crystal; symmetry; method; result
CaCu4Sb2; R-3m; r2SCAN meta-GGA; "ħω_p (intraband, unscreened) 3.71 eV; lowest principal unscreened plasma frequency 3.44 eV; lowest volume plasmon energy E_p 13.83 eV; percentage of solar radiation absorbed by an opaque slab 54 %; VLT (10 nm film) 24 %; bandwidth of hyperbolic dispersion 0.00 eV"
BaPtZn2; R3m; r2SCAN meta-GGA; "ħω_p (intraband, unscreened) 4.74 eV; lowest principal unscreened plasma frequency 3.29 eV; lowest volume plasmon energy E_p 10.11 eV; localized surface plasmon resonance quality factor −ε_1/ε_2 at 633 nm 0.70; percentage of solar radiation absorbed by an opaque slab 40 %; VLT (10 nm film) 44 %"
PdCu₆Ge₂; Immm; r2SCAN meta-GGA; "ħω_p (intraband, unscreened) 5.53 eV; lowest principal unscreened plasma frequency 3.58 eV; lowest volume plasmon energy E_p 15.00 eV; localized surface plasmon resonance quality factor −ε_1/ε_2 at 633 nm 0.68; percentage of solar radiation absorbed by an opaque slab 31 %; VLT (10 nm film) 29 %"
KCaReH₉; Pnma; r2SCAN meta-GGA; "ħω_p (intraband, unscreened) 1.04 eV; lowest principal unscreened plasma frequency 0.60 eV; lowest volume plasmon energy E_p 0.52 eV; above-plasmon transparency window width 0.00 eV; percentage of solar radiation absorbed by an opaque slab 79 %; VLT (10 nm film) 73 %"
AgGa₂Se₄; P4̄2m; r2SCAN+rVV10; "ħω_p (intraband, unscreened) 2.70 eV; lowest principal unscreened plasma frequency 1.06 eV; lowest volume plasmon energy E_p 16.25 eV; percentage of solar radiation absorbed by an opaque slab 73 %; VLT (10 nm film) 82 %; bandwidth of hyperbolic dispersion 0.56 eV"
Ti₄WIr₅; P4/mmm; r2SCAN meta-GGA; "ħω_p (intraband, unscreened) 5.85 eV; lowest volume plasmon energy E_p 13.18 eV; percentage of solar radiation absorbed by an opaque slab 42 %; VLT (10 nm film) 12 %; bandwidth of hyperbolic dispersion 0.00 eV; mean ε2 over 800–2500 nm (interband only, no Drude term) 13"
Zr2Cu3Zn; P63/mmc; r2SCAN meta-GGA; "ħω_p (intraband, unscreened) 3.61 eV; lowest volume plasmon energy E_p 15.05 eV; localized surface plasmon resonance quality factor −ε_1/ε_2 at 633 nm 0.35; percentage of solar radiation absorbed by an opaque slab 37 %; VLT (10 nm film) 24 %; bandwidth of hyperbolic dispersion 0.00 eV"
HfNb₅; Cmmm; r2SCAN meta-GGA; "ħω_p (intraband, unscreened) 6.37 eV; lowest principal unscreened plasma frequency 5.25 eV; lowest volume plasmon energy E_p 10.17 eV; localized surface plasmon resonance quality factor −ε_1/ε_2 at 633 nm 0.36; percentage of solar radiation absorbed by an opaque slab 31 %; VLT (10 nm film) 28 %"
HgO; I4/mmm; r2SCAN meta-GGA; "ħω_p (intraband, unscreened) 2.62 eV; lowest principal unscreened plasma frequency 2.06 eV; lowest volume plasmon energy E_p 0.92 eV; above-plasmon transparency window width 0.48 eV; percentage of solar radiation absorbed by an opaque slab 71 %; VLT (10 nm film) 53 %"
LaPt₂In₂; I4/mmm; r2SCAN meta-GGA; "ħω_p (intraband, unscreened) 5.50 eV; lowest principal unscreened plasma frequency 4.91 eV; lowest volume plasmon energy E_p 12.27 eV; localized surface plasmon resonance quality factor −ε_1/ε_2 at 633 nm 0.34; percentage of solar radiation absorbed by an opaque slab 38 %; VLT (10 nm film) 43 %"
SrPdGa₆; P4/mmm; r2SCAN meta-GGA; "ħω_p (intraband, unscreened) 5.81 eV; lowest principal unscreened plasma frequency 3.74 eV; lowest volume plasmon energy E_p 13.44 eV; localized surface plasmon resonance quality factor −ε_1/ε_2 at 633 nm 0.21; percentage of solar radiation absorbed by an opaque slab 34 %; VLT (10 nm film) 22 %"
Zr2AlGe; P21/m; r2SCAN meta-GGA; "ħω_p (intraband, unscreened) 3.59 eV; lowest principal unscreened plasma frequency 2.60 eV; lowest volume plasmon energy E_p 16.82 eV; percentage of solar radiation absorbed by an opaque slab 49 %; VLT (10 nm film) 26 %; bandwidth of hyperbolic dispersion 0.00 eV"